DFT results

Calculations on ScAs (P6$_{3}$/mmc) with DFT-PBEsol yield a DOS near E$_{F}$ (about ±0.4 eV) of 0.189 states/eV per atom.

Calculations on neutral Ni on the Zr site (Ni$_{Zr}$) in Zr$_{3}$PtNi$_{2}$Zn$_{3}$ (P31m) (supercell of 27 atoms) with DFT-PBEsol yield a DOS near E$_{F}$ (about ±0.4 eV) of 0.701 states/eV per atom.

Calculations on TiV2Ge2 (P4/mbm) with MS-PBEl yield a DOS near E$_{F}$ (about ±0.4 eV) of 0.510 states/eV per atom.

With r2SCAN+SOC, we obtain for Au$_{3}$Cu$_{2}$ (R-3m) a DOS near E$_{F}$ (about ±0.4 eV) of 0.302 states/eV per atom.

Calculations on a neutral As interstitial in SrRhAs (P63/mmc) (24-atom cell) with SCAN+rVV10 yield a DOS near E$_{F}$ (about ±0.4 eV) of 0.572 states/eV per atom.

With HISS, we obtain for a Sn atom occupying a vanadium lattice site (Sn$_{V}$) in Ta$_{6}$VRu (I4/mmm) (1 of 4 replaced) a DOS near E$_{F}$ (about ±0.4 eV) of 0.656 states/eV per atom.

With hybrid DFT (HSE06), we obtain for Ca$_{6}$ZnGa (I4/mmm) a DOS near E$_{F}$ (about ±0.4 eV) of 0.606 states/eV per atom.

With DFT (r2SCAN), we obtain for a Hg atom occupying a Ga lattice site (Hg$_{Ga}$) (8-fold site) in Zr$_{5}$Ga$_{4}$ (P6$_{3}$/mcm) (1 of 16 replaced) a DOS near E$_{F}$ (about ±0.4 eV) of 0.838 states/eV per atom.

Calculations on C14 Be$_{2}$Re with HISS yield a DOS near E$_{F}$ (about ±0.4 eV) of 0.253 states/eV per atom.

With HSEsol, we obtain for Ni$_{2}$Si (P-62m) (remark: doubtful: it relaxed to a cell whose proportions differ from the given one's by over 8%) a DOS near E$_{F}$ (about ±0.4 eV) of 0.175 states/eV per atom.

With mBEEF, we obtain for Nb substituting for Zr (site 2 of 2) in HfZr4N5 (I4/mmm) (12.5% Nb) a DOS near E$_{F}$ (about ±0.4 eV) of 0.338 states/eV per atom.

With DFT (LDA), we obtain for neutral Y on the Ba site (Y$_{Ba}$) (site 1 of 2) in Ba$_{3}$YSb$_{2}$O$_{9}$ (P-3m1) (supercell of 30 atoms) (remark: doubtful: the cell's symmetry or starting geometry may have kept it from a lower structure) a DOS near E$_{F}$ (about ±0.4 eV) of 0.076 states/eV per atom.